a shorted capacitor of tetragonal (P4mm) KNbO3 (001) between SrO-ended SrVO3(001) electrodes, 17 cation planes thick, ending in NbO2, cubic perovskite SrVO3 strained to fit the film, abrupt single-domain model, at the interface that the polarization points toward by r2SCAN+rVV10 (remark: not checked against measurements) → areal number density of film Nb to electrode O contacts 6.3 per nm², shortest contact distance between film Nb and electrode O atoms 2.01 angstrom, average length of interfacial contacts between Nb atoms of the film and O atoms of the electrode 2.01 angstrom, areal number density of film O to electrode Sr contacts 25.4 per nm², shortest contact distance between film O and electrode Sr atoms 2.80 angstrom, average length of interfacial contacts between O atoms of the film and Sr atoms of the electrode 2.80 angstrom